Calculated properties

SiGe (100)/Pt interface; r2SCAN with HSE06 band edges (remark: this method failed a lab check: a barrier's change between two contacts on one III–V crystal; this method failed a lab check: a barrier's change between two nitrides or other such compounds on Si or Ge); electron injection barrier: 0.93 eV; hole injection barrier: 0.10 eV
V (110)–Al-terminated 211 MAX-structured V$_{2}$AlC (0001) interface; r2SCAN+rVV10; work of separation (WoS): 4.50 J/m2; min(W$_{sep}$, 2γ_metal): 4.50 J/m2; equilibrium contact angle: 57 °; interfacial distance: 2.23 Å
bilayer VAgP2S6; r2SCAN+rVV10 (remark: this method failed a lab check: work of separation); interlayer separation energy: 0.253 J/m2
cubic GaN (110)/hexagonal MoTe$_{2}$ (0001); r2SCAN+rVV10 with HSE06 band edges; valence band offset of GaN with respect to MoTe$_{2}$: -0.85 eV; conduction band offset of GaN with respect to MoTe$_{2}$: 0.94 eV
bcc Cr (110)/hexagonal BaAgSb (11-20) junction; r2SCAN+rVV10 (remark: this method failed a lab check: work of separation); work of interfacial separation: 2.06 J/m2
amorphous Sc0.6Hf0.4O1.7 on 4H-SiC; r2SCAN (remark: a learned potential made the glass); insulator density: 5.954 g cm⁻³; insulator's high-frequency relative permittivity ε$_{∞}$: 4.083
Fd-3m YIr2(111) on P42/mnm GeO2(101); r2SCAN+rVV10 with HSE06 band edges (remark: this method failed a lab check: a barrier's change between two metals on one substrate); electron injection barrier: 0.58 eV; hole injection barrier: 3.17 eV
β-Ga$_{2}$O$_{3}$ (100)/Ni$_{2}$Ge interface; r2SCAN with HSE06 band edges (remark: this method failed its lab check); electron injection barrier: 0.37 eV; hole injection barrier: 3.82 eV
AlGaN$_{2}$ (0001)/NbIr interface; r2SCAN with HSE06 band edges (remark: this method failed its lab check); electron injection barrier: 1.70 eV; hole injection barrier: 2.48 eV
Sn(100) on Y2Si2O7(110) (thortveitite structure); r2SCAN+rVV10 with HSE06 band edges; electron injection barrier: 2.56 eV
crystalline TiZrC$_{2}$/amorphous Al$_{2}$O$_{3}$ interface, with 7 O/nm² at the interface; r2SCAN (remark: a learned potential made the glass; this method failed its lab check); effective metal work function: 4.117 eV
β-Ga$_{2}$O$_{3}$/β-Al$_{0.75}$In$_{0.5}$Ga$_{0.75}$O$_{3}$, coherently strained to (−201)-oriented β-Al$_{1.25}$In$_{0.5}$Ga$_{0.25}$O$_{3}$; a dielectric-dependent hybrid with spin–orbit coupling (remark: this method failed a lab check: barrier for holes); valence band offset of β-Ga$_{2}$O$_{3}$ with respect to β-Al$_{0.75}$In$_{0.5}$Ga$_{0.75}$O$_{3}$: -0.223 eV
crystalline AgTi on amorphous HfO2 with 2 O/nm² between them; r2SCAN (remark: a learned potential made the glass; this method failed its lab check); effective metal work function: 3.810 eV
Ga$_{0.875}$Al$_{0.125}$Sb/In$_{0.1875}$Al$_{0.8125}$As$_{0.3125}$Sb$_{0.6875}$, coherently strained to (001)-oriented InAs; HSE06 with spin–orbit coupling; conduction band offset of In0.1875Al0.8125As0.3125Sb0.6875 with respect to Ga0.875Al0.125Sb: 0.270 eV; valence band offset of Ga0.875Al0.125Sb with respect to In0.1875Al0.8125As0.3125Sb0.6875: 0.467 eV; theoretical band gap of Ga0.875Al0.125Sb: 0.733 eV; theoretical band gap of In$_{0.1875}$Al$_{0.8125}$As$_{0.3125}$Sb$_{0.6875}$: 1.470 eV
monoclinic ZrS$_{3}$ (001)/trigonal Se (10-10) junction; r2SCAN+rVV10; work of interfacial separation: 0.26 J/m2; minimum distance across the interface d$_{min}$: 3.37 Å; interface dipole potential step ΔV: -0.09 eV
amorphous Mg0.7Si0.3O1.3 on 4H-SiC; dielectric-dependent PBE0 (remark: a learned potential made the glass); theoretical insulator band gap: 7.026 eV
GaAs/AlAs$_{0.625}$P$_{0.0625}$Sb$_{0.3125}$, coherently strained to (001)-oriented GaAs; HSE06 with spin–orbit coupling; conduction band offset of AlAs$_{0.625}$P$_{0.0625}$Sb$_{0.3125}$ with respect to GaAs: -0.003 eV; valence band offset of GaAs with respect to AlAs$_{0.625}$P$_{0.0625}$Sb$_{0.3125}$: 0.047 eV; theoretical band gap of GaAs: 1.304 eV; theoretical band gap of AlAs$_{0.625}$P$_{0.0625}$Sb$_{0.3125}$: 1.348 eV
monolayer α-In2Se3 (octahedral In down) on Sb(0001); r2SCAN+rVV10; rigid work of separation: 0.306 J/m2; interlayer distance: 3.322 Å; contact work function: 4.076 eV; E$_{vac}$(with sheet) − E$_{vac}$(without sheet): -0.297 eV
orthorhombic YAlO$_{3}$ (100)/face-centered cubic Au (110) junction; r2SCAN+rVV10 (remark: this method missed its lab check); bulk static dielectric constant of the film material along the film normal: 16.0; bulk ε$_{∞}$ of the film material along the surface normal: 3.89
Mg$_{0.125}$Cd$_{0.875}$Te/CdTe, coherently strained to (001)-oriented CdTe; HSE06 with spin–orbit coupling; conduction band offset of CdTe with respect to Mg0.125Cd0.875Te: -0.107 eV; valence band offset of Mg0.125Cd0.875Te with respect to CdTe: -0.077 eV; theoretical band gap of Mg0.125Cd0.875Te: 1.450 eV; theoretical band gap of CdTe: 1.266 eV
I-42d CdSnAs2(100) on I-42d CdSnP2(100), fit 2; r2SCAN+rVV10; work of separation (WoS): 1.58 J/m2; closest atomic contact across the interface: 2.52 Å; interfacial dipole shift: -0.12 eV
tetragonal ThOSe (001)/rhombohedral ZrCl$_{2}$ (0001) junction; r2SCAN+rVV10; work of interfacial separation: 0.25 J/m2; minimum distance across the interface d$_{min}$: 3.60 Å; interface dipole potential step ΔV: 0.66 eV
Cd$_{0.75}$Hg$_{0.25}$Se/MgSe, coherently strained to (001)-oriented ZnTe; HSE06 with spin–orbit coupling; conduction band offset of MgSe with respect to Cd0.75Hg0.25Se: 1.599 eV; valence band offset of Cd0.75Hg0.25Se with respect to MgSe: 0.877 eV; theoretical band gap of Cd0.75Hg0.25Se: 0.912 eV; theoretical band gap of MgSe: 3.387 eV
crystalline NbTiC$_{2}$/amorphous Al$_{2}$O$_{3}$ interface, with 7 O/nm² at the interface; r2SCAN (remark: a learned potential made the glass); work function Φ of the detached electrode: 5.058 eV
Ni(111) on Ti-ended PbTiO3(100) (tetragonal perovskite structure); r2SCAN+rVV10; interfacial distance: 1.99 Å
Au (111)–ZrO$_{2}$ (101) (tetragonal zirconia type) interface; r2SCAN+rVV10 (remark: this method failed a lab check: a work of adhesion's change between two substrates); work of separation (WoS): 0.63 J/m2; min(W$_{sep}$, 2γ_metal): 0.63 J/m2
cubic YMg (110)/monoclinic Cu$_{2}$GeSe$_{3}$ (010); r2SCAN+rVV10 with HSE06 band edges (remark: this method failed a lab check: a barrier's change between two metals on one substrate); electron injection barrier: -0.08 eV; hole injection barrier: 0.56 eV
GaN (000-1)/ZrRu interface; r2SCAN with HSE06 band edges (remark: this method failed its lab check); electron injection barrier: 0.67 eV; hole injection barrier: 2.49 eV
A15 Nb$_{3}$Au (110)/rhombohedral LaAlO$_{3}$ (11-20) junction; r2SCAN+rVV10; minimum distance across the interface d$_{min}$: 2.04 Å; interface dipole potential step ΔV: 0.90 eV
orthorhombic SrZnO$_{2}$ (001)/hexagonal MoSe$_{2}$ (0001) junction; r2SCAN+rVV10; work of interfacial separation: 0.55 J/m2; minimum distance across the interface d$_{min}$: 2.99 Å; interface dipole potential step ΔV: -0.26 eV
cubic Ba$_{2}$MgWO$_{6}$ (110)/cubic La$_{2}$O$_{3}$ (110) junction; r2SCAN+rVV10; work of interfacial separation: 1.24 J/m2; minimum distance across the interface d$_{min}$: 2.01 Å; interface dipole potential step ΔV: 1.13 eV
Pnma CaZrO3(010) on P-6m2 WN(10-12); r2SCAN+rVV10 (remark: this method missed its lab check); out-of-plane electronic dielectric constant of the film: 4.23